Calculations on InB3P2Sb2 (P-4m2) with LAK yield a computed band gap of 0.29 eV.